Calculated properties

Compound; System; Method; Remark; Enthalpy at 298 K relative to the separated reactants [kJ/mol]
reactant complex of the gas-phase insertion Ti(N(CH3)2)2Cl2 + SiCl2 → Ti(N(CH3)2)2(SiCl3)Cl; spin singlet; r²SCAN-D4//ωB97X-D3(BJ); not checked against measurements; -41.8